{"formula": "cobalt", "sg": "P63/mmc, No. 194", "case": "large 1-ML-high island on the (10-10)-oriented surface, unreconstructed, Wulff shape at 0 K from the step along [-12-10] and the step along [0001]", "xc": "RPBE on rescaled PBEsol geometries", "remark": "the same calculation in r2SCAN+rVV10 missed its lab check", "ratio of the island's greatest width to its least": 1.50, "share of the island's perimeter (taken by the step along [-12-10]) [%]": 53, "share of the island's perimeter (taken by the step along [0001]) [%]": 47}